LDA predicts that CuZr<sub>6</sub>As<sub>2</sub>(10-10) surface (P-62m) (6.4-Å-thick slab) has a work function φ of 3.89 eV. PET-OMat-S (machine-learned potential) predicts that CuPt<sub>5</sub> (Cmmm) (remark: without LO-TO splitting) has a maximum zone-center phonon frequency (no LO-TO splitting) of 190 cm^-1.